{"formula": "Co2GaAl (111)", "sg": "Fm-3m, no. 225", "case": "half a layer of Al termination above Co", "xc": "r²SCAN", "surface energy [J/m2]": 2.45}
{"formula": "Cd2TeSe (11-20)", "sg": "P3m1, no. 156", "case": "Cd2TeSe termination above Cd2TeSe", "xc": "r2SCAN+rVV10", "surface energy [J/m2]": 0.34}
{"formula": "SnRuTe", "sg": "P21/c", "case": "(10-1) surface, ending in Sn over Te", "xc": "r²SCAN", "surface energy [J/m2]": 0.95}
{"formula": "C12H6Br2Cu2FeN8 (001)", "sg": "C2/c, no. 15", "case": "H termination above H", "xc": "r2SCAN+rVV10", "surface energy [J/m2]": 0.22}
{"formula": "Cu2AuGaTe4", "sg": "I-42m", "case": "(101) surface, ending in half a plane of Au over Te", "xc": "r2SCAN+rVV10", "surface energy [J/m2]": 0.52}
{"formula": "CuNbO3F (010)", "sg": "P-1, no. 2", "case": "O termination above Cu", "xc": "r²SCAN", "surface energy [J/m2]": 0.54}
{"formula": "K(NH3)2NH2 (100)", "sg": "C2221, no. 20", "case": "2 H termination above 2 H, N, 2 H, 2 N, 2 H and 2 K", "xc": "r2SCAN+rVV10", "surface energy [J/m2]": 0.24}
{"formula": "ZrTi (010)", "sg": "Amm2, no. 38", "case": "Zr termination above Zr and 2 Ti", "xc": "r²SCAN", "surface energy [J/m2]": 1.53}
{"formula": "Sr3CaFe4O12 (110)", "sg": "Amm2, no. 38", "case": "4 O termination above Sr3CaFe4O4", "xc": "r²SCAN", "surface energy [J/m2]": 0.97}
{"formula": "TmBe13 (110)", "sg": "Fm-3c, no. 226", "case": "Be termination above 2 Be", "xc": "r²SCAN", "surface energy [J/m2]": 2.58}
{"formula": "MoSb2O6 (1-10)", "sg": "P-1, no. 2", "case": "O termination above MoSb2, O and 2 O", "xc": "r²SCAN", "surface energy [J/m2]": 0.26}
{"formula": "GdPS", "sg": "Pnma", "case": "(101) surface, ending in Gd over Gd and S", "xc": "r²SCAN", "surface energy [J/m2]": 0.69}